DFT results

| Formula | Symmetry | Functional | Result |
|---|---|---|---|
| ZnInSbSe | R3m | r²SCAN+rVV10 | free path beyond which half of the heat is carried at 300 K by the Boltzmann equation in r2SCAN 43.3 nm; share of the heat-carrying phonons' scattering that is by four-phonon collisions at 300 K by the Boltzmann equation in r2SCAN 23.0 % |
| Ag2GaTe3 | Cc | r²SCAN+rVV10 | free path beyond which half of the heat is carried at 300 K by the Boltzmann equation in r2SCAN 55.5 nm; share of the heat-carrying phonons' scattering that is by four-phonon collisions at 300 K by the Boltzmann equation in r2SCAN 26.8 % |
| forsterite (Mg2SiO4) | Pnma | DFT (r2SCAN) | free path beyond which half of the heat is carried at 300 K by the Boltzmann equation in r2SCAN 29.7 nm; share of the heat-carrying phonons' scattering that is by four-phonon collisions at 300 K by the Boltzmann equation in r2SCAN 4.1 % |
| MgMnO3 ilmenite | - | DFT (r2SCAN) | free path beyond which half of the heat is carried at 300 K by the Boltzmann equation in r2SCAN 56.1 nm; share of the heat-carrying phonons' scattering that is by four-phonon collisions at 300 K by the Boltzmann equation in r2SCAN 4.2 % |
| BiIn3Te2 | I4/mmm | r²SCAN+rVV10 | free path beyond which half of the heat is carried at 300 K by the Boltzmann equation in r2SCAN 9.1 nm; share of the heat-carrying phonons' scattering that is by four-phonon collisions at 300 K by the Boltzmann equation in r2SCAN 19.4 % |
| HfTe4 | P4/mcc | DFT (r2SCAN) | free path beyond which half of the heat is carried at 300 K by the Boltzmann equation in r2SCAN 42.6 nm; share of the heat-carrying phonons' scattering that is by four-phonon collisions at 300 K by the Boltzmann equation in r2SCAN 3.0 % |
| CaMg5Bi4 | P-3m1 | r²SCAN+rVV10 | free path beyond which half of the heat is carried at 300 K by the Boltzmann equation in r2SCAN 13.1 nm; share of the heat-carrying phonons' scattering that is by four-phonon collisions at 300 K by the Boltzmann equation in r2SCAN 14.3 % |
| InGeTe | R-3m | r²SCAN+rVV10 | free path beyond which half of the heat is carried at 300 K by the Boltzmann equation in r2SCAN 85.8 nm; share of the heat-carrying phonons' scattering that is by four-phonon collisions at 300 K by the Boltzmann equation in r2SCAN 17.1 % |
| SrRuO4 | I41/a | DFT (r2SCAN) | free path beyond which half of the heat is carried at 300 K by the Boltzmann equation in r2SCAN 6.8 nm; share of the heat-carrying phonons' scattering that is by four-phonon collisions at 300 K by the Boltzmann equation in r2SCAN 10.4 % |
| AgGe3Te4 | Pm | r²SCAN+rVV10 | free path beyond which half of the heat is carried at 300 K by the Boltzmann equation in r2SCAN 3.5 nm; share of the heat-carrying phonons' scattering that is by four-phonon collisions at 300 K by the Boltzmann equation in r2SCAN 18.7 % |
| pseudobrookite-type FeTi2O5 | - | DFT (r2SCAN) | free path beyond which half of the heat is carried at 300 K by the Boltzmann equation in r2SCAN 44.3 nm; share of the heat-carrying phonons' scattering that is by four-phonon collisions at 300 K by the Boltzmann equation in r2SCAN 9.7 % |
| Y2CSe | R-3m | DFT (r2SCAN) | free path beyond which half of the heat is carried at 300 K by the Boltzmann equation in r2SCAN 23.7 nm; share of the heat-carrying phonons' scattering that is by four-phonon collisions at 300 K by the Boltzmann equation in r2SCAN 7.4 %; rise in the lattice thermal conductivity in r2SCAN at 300 K with one isotope of each element 4.0 % |
| Hg2Ge2Sb3P | C2 | r²SCAN+rVV10 | free path beyond which half of the heat is carried at 300 K by the Boltzmann equation in r2SCAN 9.2 nm; share of the heat-carrying phonons' scattering that is by four-phonon collisions at 300 K by the Boltzmann equation in r2SCAN 26.9 % |
| PaOI2 | R3m | r²SCAN+rVV10 | free path beyond which half of the heat is carried at 300 K by the Boltzmann equation in r2SCAN 27.4 nm; share of the heat-carrying phonons' scattering that is by four-phonon collisions at 300 K by the Boltzmann equation in r2SCAN 10.4 % |
| Mn4RhS8 | C2/m | DFT (r2SCAN) | free path beyond which half of the heat is carried at 300 K by the Boltzmann equation in r2SCAN 39.3 nm; share of the heat-carrying phonons' scattering that is by four-phonon collisions at 300 K by the Boltzmann equation in r2SCAN 4.4 % |
| CuGeAsSe | R3m | DFT (r2SCAN) | free path beyond which half of the heat is carried at 300 K by the Boltzmann equation in r2SCAN 126.4 nm; share of the heat-carrying phonons' scattering that is by four-phonon collisions at 300 K by the Boltzmann equation in r2SCAN 12.9 % |